First-principles data

r2SCAN meta-GGA gives CaPdF₄(112) surface (I4/mcm) (terminated by F over 2 F) a shift of the outer F atoms toward the vacuum, relative to the slab midplane of -0.06 Å.
r2SCAN+rVV10 with HSE06 band edges predicts that Cr on Cd's site in HgCd2Te2Se (Cmc21) (in the growth that favours it most) has an E_form at the VBM (q = +2) of 0.93 eV, an E_form at the VBM (q = +1) of 0.90 eV, an E_form at the VBM (q = 0) of 1.30 eV and an E_form at the VBM (q = -1) of 2.46 eV.
r2SCAN meta-GGA gives MgCoGe(100) surface (P4/nmm) (terminated by MgCoGe over MgCoGe) a m_loc of the uppermost Co sites of 1.33 μB.
r2SCAN with HSE06 band edges gives interstitial O in Sr7Hf(BO3)6 (R-3) (remark: further charges may be stable) a number of unpaired spins in charge state 0 of 0.00, a number of unpaired spins in charge state -1 of 1 and a number of unpaired spins in charge state -2 of 0.00.
HSE06 hybrid DFT predicts that MnSe₂O₅(111̄) surface (C2/c) (terminated by O over Se, from the bulk band edges) has a VBM depth below vacuum of 6.0 eV.
r2SCAN+rVV10 with HSE06 band edges gives a Mg-on-Cd antisite defect in MgCd₄Te₅ (I4̄m2) (4e site at (0, 0, 0.4), most favorable growth conditions for the defect) an E_form at the VBM (q = 0) of 0.01 eV.
r2SCAN meta-GGA predicts that the (011) surface of Y5Pd4Si6 (Immm) (ending in Pd over Si) has an electron work function of 4.0 eV.
r2SCAN meta-GGA gives the (111) surface of HoTl3 (Pm-3m) (ending in HoTl3 over HoTl3) a shift of the outer Ho atoms toward the vacuum, relative to the slab midplane of -0.21 Å and a shift of the outer Tl atoms toward the vacuum, relative to the slab midplane of 0.26 Å.
r2SCAN meta-GGA predicts that a random alloy of LaCu0.5Rh0.5Ge2 (Cmcm) has a formation enthalpy of -0.8 eV atom⁻¹.
r2SCAN+rVV10 gives the (001) surface of KU2Se6 (Immm) (ending in half a plane of K over 2 Se) a m_loc of the uppermost U sites of 1.99 μB.
r2SCAN meta-GGA gives Ba₄SrCa₄(110) surface (I4/mmm) (terminated by Ba₂Ca over SrCa₂) a shift of the outer Ba atoms toward the vacuum, relative to the slab midplane of 0.08 Å and a shift of the outer Ca atoms toward the vacuum, relative to the slab midplane of -0.45 Å.
r2SCAN+U predicts that Ba₂NiRhO₆(111) surface (Fm3̄m) (terminated by half a layer of Ni over BaO₃, from the bulk band edges) has a VBM depth below vacuum of 4.9 eV.